formula	space group	case	functional	remark	result
sinoite (N₂OSi₂)	-	interstitial platinum diffusion, path: the lowest for long-range travel along one line, charge 0	GGA-PBEsol	not checked against measurements	migration energy ΔEm 0.75 eV
diffusion of the pair of substitutional Cu and a vacancy on Al sites along the Σ3 (111)[11̄0] symmetric tilt grain boundary in CsCl-type RhAl	-	-	GGA-PBEsol	not checked against measurements	Em along [11̄0] 2.22 eV; Em along [112̄] 2.22 eV; minimum migration barrier over directions, relative to the bulk value -0.29 eV; migration barrier in the easiest direction minus the bulk's, plus the segregation energy -1.21 eV
diffusion of the Al self-interstitial along the coincidence interface of NiAl(110) with O-terminated α-quartz SiO2(0001)	-	matched at 15:8 surface cells, rotated by 30°, SiO2 strained by 2.9% and 0.8%	r²SCAN	this method missed its lab check; an idealized interface	Em along [001] 1.60 eV; Em along [11̄0] 2.06 eV
Ti2N	P42/mnm	Re migration by the interstitial mechanism	RPBE on r2SCAN geometries	not checked against measurements; a lower, disordered structure isn't counted	Em along [001] 0.18 eV; Em (3D) 0.92 eV; highest saddle-point energy along the Re diffusion path relative to bulk Re 6.05 eV
CaF2	Fm-3m	V migration by the interstitial mechanism, path: the lowest for long-range travel, charge +2	HSE06	depends on the cell's size; not checked against measurements	migration energy ΔEm 2.38 eV; migration volume ΔVm = ∂Em/∂P 13.6 Å3
Au	Fm-3m	Sc migration by the vacancy mechanism, on Au's site, paired with a vacancy of Au	PBEsol on r2SCAN geometries	not checked against measurements	Em (3D) 0.95 eV; maximum saddle-point energy of the dopant-moving jumps, with the lowest dopant–vacancy pair as zero 0.95 eV; solute–vacancy binding energy (positive = attractive) 0.00 eV
AsGa	-	interstitial helium diffusion, path: the lowest for long-range travel, charge 0	HSE06	-	migration energy ΔEm 0.66 eV
AlMo₃	Pm3̄n, No. 223	cobalt diffusion via vacancies, substitutional on the Mo site, paired with V_Mo	optB86b-vdW on r2SCAN geometries	not checked against measurements; an upper bound; activation energies built on it missed their lab check	Em along [001] 2.84 eV; upper bound on the 3D migration barrier 2.95 eV; maximum saddle-point energy of the dopant-moving jumps, with the lowest dopant–vacancy pair as zero 2.17 eV